First-principles data

Q: What does HSE06 give for a film, in (0001) orientation, of Co2Se3 (t ≈ 10 Å, outermost Co atoms replaced with Fe)?
A: The magnetic moment per atom is 0.14 Bohr magnetons per atom.

Task: estimate the r2SCAN+rVV10 result for a neutral He interstitial in Mg2CuAs2O8 (space group P-1) (26-atom cell, from the pure elements) (remark: doubtful: it includes the strain energy of another functional's geometry).
Answer: E_f 0.68 eV

Q: What does rVV10 give for neutral V(Br) in PH4Br (space group P4/nmm) (48-site supercell, all Δμ = 0 relative to the elemental phases)?
A: The E_f is 4.00 eV.

Q: What does r2SCAN+D3(BJ) give for Mg(Bi) in demicheleite-(Cl) (BiSCl) (12.5% Mg doping)?
A: The a-axis length is 8.407 Å, the cell parameter along the b axis is 3.984 Å, the c-axis lattice parameter is 9.055 Å, the mean dopant–neighbour distance over the 5 closest atoms is 2.580 Å and the volume change per atom is -2.064 %.

Task: estimate the r²SCAN result for La3PdIn11 (space group P4/mmm).
Answer: a-axis length 4.768 Å and c-axis lattice parameter 17.13 Å

Q: What does PBEsol give for Sb(Te) (2-fold site) in Ga2Te3 (space group I4_1md) (site fraction 1/18) (remark: doubtful: the moment doesn't fit the electron count, so bands are partly filled on this k-mesh)?
A: The net spin magnetization integrated over the cell is 0.716 Bohr magnetons and the maximum spin magnetic moment on a single atom is 0.238 Bohr magnetons.

Q: What does HSE06 give for S(O) in AcOH (space group R-3m) (site fraction 1/8)?
A: The theoretical largest energy gap near the Fermi level is 3.946 eV and the theoretical E_gap (HOMO-LUMO) is 3.946 eV.

Task: estimate the PET-OMat-S (machine-learned potential) result for Pt6Ni2Al (space group C2/m).
Answer: formation enthalpy -0.34 eV/atom

Q: What does PBEsol give for Sc3Si (space group Pnma)?
A: The electronic DOS in a window of about ±0.4 eV centered on the Fermi energy is 1.268 states/eV per atom.

Task: estimate the r²SCAN result for ordered In0.2Al0.8P (space group Cm).
Answer: a-axis length 13.03 Å, cell parameter along the b axis 3.929 Å, c-axis lattice parameter 9.631 Å and β (conventional cell) 119.5 degrees

Task: estimate the r2SCAN+rVV10+SOC result for CaRhIn4 (space group Pmma).
Answer: electronic DOS in a window of about ±0.4 eV centered on the Fermi energy 0.255 states/eV per atom

Q: What does r²SCAN give for a (010) film of Mg3In2Ga (about 14 Å thick ({110} on the underlying tetragonal axes), with Pb for the outermost Ga)?
A: The work function Φ is 3.80 eV.

Task: estimate the r²SCAN result for Sr substituting for Rb in RbMgH2F (space group P4/mmm) (1 in 8).
Answer: a-axis length 4.097 Å, c-axis lattice parameter 4.089 Å, mean dopant–neighbour distance over the 12 closest atoms 2.758 Å and volume change per atom 0.739 %

Task: estimate the PBEsol result for an Ag7Cu3(010) slab (space group Amm2) (d_slab = 4.0 Å).
Answer: electronic DOS in a window of about ±0.2 eV centered on the Fermi energy 0.346 states/eV per atom

Q: What does PBEsol give for Mo(Zn) in Ti2ZnN (space group P6_3/mmc) (site fraction 1/8)?
A: The electronic DOS in a window of about ±0.4 eV centered on the Fermi energy is 0.628 states/eV per atom.

Task: estimate the HSE06 result for the (10-10) surface of Cu3Ge (space group P63/mmc) (13.6 Å film).
Answer: theoretical band gap 0.00 eV

Task: estimate the HSE06 result for a SrCa2Te3(010) slab (space group Immm) (d_slab = 12.8 Å).
Answer: surface energy σ 0.29 J/m^2

Task: estimate the mBEEF result for Rh2Pd3 (space group R-3m).
Answer: electronic DOS in a window of about ±0.2 eV centered on the Fermi energy 1.561 states/eV per atom

Task: estimate the TM result for neutral Al(Zn) in Ti2ZnAl (space group P4/mmm) (32-atom simulation cell).
Answer: electronic DOS in a window of about ±0.4 eV centered on the Fermi energy 0.922 states/eV per atom

Task: estimate the HSE06 result for ordered Hf0.25Ti0.75Se2 (space group P1).
Answer: calculated density 6.379 g/cm^3, mean nearest-neighbor separation 2.522 Å, a-axis length 6.196 Å, cell parameter along the b axis 6.225 Å, c-axis lattice parameter 6.438 Å and average distance from Hf to its 7 nearest neighbors 2.708 Å

Q: What does MACE-MPA-0 (machine-learned potential) give for ordered CdS0.25Se0.75 (space group Amm2)?
A: The average volume per atom is 29.2 Å3/atom.

When undoped Ca2SnO4 (Pbam) is measured, the band gap is 5.05 eV.
Task: estimate the HSE06 result for V substituting for Sn in Ca2SnO4 (space group Pbam) (1 in 4).
Answer: theoretical largest energy gap near the Fermi level 3.709 eV, theoretical E_gap (HOMO-LUMO) 3.709 eV, net spin magnetization integrated over the cell 1 Bohr magnetons and maximum spin magnetic moment on a single atom 0.853 Bohr magnetons

Q: What does PBEsol give for neutral V(H) in ferroelectric RbH2PO4 (space group Fdd2) (32-atom simulation cell)?
A: The net spin magnetization integrated over the cell is 1 Bohr magnetons and the maximum spin magnetic moment on a single atom is 0.347 Bohr magnetons.

Q: What does r²SCAN give for neutral P(Ga) (next to 3 As and 1 P) in Ga3PAsSb (space group P3m1) (36-atom simulation cell)?
A: The theoretical E_gap (HOMO-LUMO) is 0.000 eV.